First-principles data

According to DFT (r2SCAN), the (110) surface of B2 ScAl in Pm-3m has a surface energy of 1.31 J/m2.

At the DFT (r2SCAN) level, Na2Ti3O7 in P21/m shows a net magnetic moment of 0.00 μB/atom.

At the DFT (r2SCAN) level, Mo4Co2C in Fd-3m shows a formation energy of -0.01 eV/atom.

According to hybrid DFT (HSE06), lead hexafluorozirconate in Cmme has a calculated band gap of 6.57 eV.